Compound & Symmetry & System & Method & Remark & Principal value of A(⁶³Cu) closest to zero [MHz] & ⁶³Cu hyperfine A-tensor eigenvalue with the second-largest absolute value [MHz] & ⁶³Cu hyperfine A-tensor eigenvalue with the largest absolute value [MHz] & Core-electron part A1c of the ⁶³Cu contact hyperfine coupling [MHz] \\
\hline
monoclinic HfO2 & P21/c & Al on Hf's site next to interstitial Cu, charge +1, spin 1/2, about C1 symmetry, nucleus: Cu with 5 O at 1.90 to 2.30 Å, 1 Al at 2.49 Å and 1 Hf at 2.69 Å, part of the defect and with the most spin & HSE06 & transition-metal guests' couplings missed their lab check; much of the isotropic part may be the PAW potential's error; the orbital term is left out, and may be large & -43.7 & -89.7 & -864 & -204 \\